1. LiCaF3 (space group Cmcm): r2SCAN+rVV10 net magnetization 0.00 Bohr magnetons per atom
2. BeWN2 (space group P63mc): r2SCANh theoretical E_g^dir 2.02 eV, theoretical SOC-corrected band gap 1.79 eV, mass density 10.42 g cm⁻³, energy relative to competing phases -101 meV per atom
3. BaLaNbVO6 (space group Pc): r²SCAN net magnetization 0.00 Bohr magnetons per atom
4. TlMgBr3 (space group Pnma): HSE06 theoretical E_g 4.07 eV
5. LiSrAlAs2 (space group I-4m2): r²SCAN mass density 4.18 g cm⁻³, energy relative to competing phases 12 meV per atom, cohesive energy E_c 3.54 eV/atom
6. U2O2Te (space group I4/mmm): r2SCAN+rVV10 mean atomic volume 20.1 A^3/atom
7. NaLaGe (space group Pnma): HSE06 mean atomic volume 27.3 A^3/atom
8. Sn (space group Cmce): r²SCAN mass density 5.70 g cm⁻³, energy relative to competing phases 109 meV per atom, cohesive energy E_c 3.15 eV/atom, total density of states (TDOS) at E_F 0.05 per eV per atom; vs lab value: Sn (I41/amd): cohesive energy 3.12 eV per atom (sublimation energy); Sn (white, I41/amd): density 7298 kg/m³ (293 K)
9. TaNiIr2 (space group P4/mmm): r²SCAN mean atomic volume 14.0 A^3/atom
10. VCoP (space group Pnma), no spin: r²SCAN mean atomic volume 11.2 A^3/atom
11. KFe2O4 (space group C2/m): r2SCAN+U (remark: the magnetic order is undecided) net magnetization 0.86 Bohr magnetons per atom
12. Li4Ti2V3O9 (space group C2/m): r2SCAN+U mean atomic volume 9.0 A^3/atom